First-principles data

Task: estimate the DFT (r2SCAN) result for an O atom (bonded to 3 In; 3.17 Å from the defect) at an O vacancy holding one H (charge +1; as H on metal; the missing O was bonded to 2 In and 1 Ga; nearest metals Ga at 1.8 Å, In at 2.2 Å, In at 3.0 Å, Ga at 3.7 Å and Ga at 3.7 Å) in amorphous InGaZnO4 (remark: such values missed their lab check; a learned potential made the glass; the sign means little, as η is near 1).
Answer: C_Q(¹⁷O) 4.19 MHz and EFG asymmetry parameter η 0.94

Q: What does DFT (r2SCAN) give for an O atom (bonded to 2 Ga; to 1 In and 2 Ga without the defect; 3.54 Å from the defect) at an O vacancy (charge 0; the missing O was bonded to 2 In and 2 Zn; nearest metals Zn at 1.7 Å, In at 2.2 Å, In at 2.6 Å, Zn at 3.0 Å and Ga at 3.1 Å) in amorphous In-Ga-Zn oxide (In:Ga:Zn = 1:1:2) (remark: such values missed their lab check; a learned potential made the glass)?
A: The C_Q(¹⁷O) is -4.36 MHz and the EFG asymmetry parameter η is 0.63.